Calculated properties

compound  system  functional  remark  height of the middle anion above the metals' mean at s = 0.39 Å [Å]  height of the middle anion above the metals' mean at s = 0.83 Å [Å]  height of the middle anion above the metals' mean at s = 1.35 Å [Å]  height of the middle anion above the metals' mean at s = 1.73 Å [Å]  height of the middle anion above the metals' mean at s = 2.15 Å [Å]  height of the middle anion above the metals' mean at s = 2.63 Å [Å]
α-In2Se3-structured In2S3 single layer  uniform polarization reversal at fixed lattice, starting with the fourfold metal below and sixfold above, s is the path length over all atoms  r2SCAN+rVV10  not checked against measurements  0.36  0.32  0.23  0.15  0.06  -0.02